Calculations on an O atom (bonded to O and 2 Hf of the surface) of adsorbed atomic O on HfO2(-111) (monoclinic, clean surface) (coverage 0.76 per nm²) with r²SCAN ΔSCF on r²SCAN+rVV10 geometries (remark: its lab check passed, but had no case like this; less sure, as electrons probably drifted into a level that the hole pulls down) yield an O 1s core-level binding energy (CLBE, from the surface's pre-adsorption vacuum level, aligned to one measured peak) of 537.75 eV, an O 1s binding energy shift relative to the substrate peak of 2.27 eV and a final-state contribution to the O 1s core-level shift relative to the substrate peak of 0.25 eV.
With HSE06 ΔSCF on r²SCAN+rVV10 geometries, we obtain for a surface O atom (bonded to H and Si, and to Mn of the adsorbate; 0.1 Å above the adsorbate-free surface's top heavy atom) beside the adsorbed product of the step O-H* + MnCp2 → O-Mn(C5H5)* + CpH on α-cristobalite SiO2(101) surface with 4.9 single silanol groups per nm² (coverage 0.61 per nm²) (remark: its lab check passed, but had no case like this; the product may have lower forms) an O 1s core-level binding energy (CLBE, from the surface's pre-adsorption vacuum level, aligned to one measured peak) of 539.24 eV and an O 1s binding energy shift relative to the substrate peak of 1.29 eV.